First-principles data

With rev-vdW-DF2, we obtain for the elementary step SiCl4* → SiCl3* + Cl* on the Ni/Si-terminated NiSi(111) surface precovered by 1.9 Me-amd nm⁻² (1.54 nm² cell, Me-amd: N,N'-dimethylacetamidinate) (remark: the search may have missed a lower arrangement of the layer; the saddle is mainly another motion than the bond's breaking) a breaking Cl-Si bond distance at the TS of 2.08 Å, a TS imaginary mode frequency with a frozen slab (absolute value) of 95 cm-1, a net QTAIM charge on the adsorbate in the transition state of -0.34 e and a zero-point energy contribution to the forward activation barrier of -0.03 eV.